Cu2O (Pn-3m), +1.5% biaxial strain in the (001) plane
functional: PBE
min. optical phonon freq. at Γ (imag. as negative): 71.52 cm^-1

CaCuP (P6_3/mmc), +1% biaxial strain in the (0001) plane, other dimensions held
functional: r2SCAN
mean NN distance: 2.581 Å
shortest Ca–neighbor distance in the first coordination shell: 3.063 Å
longest Ca–X distance (X = first-shell neighbor): 3.063 Å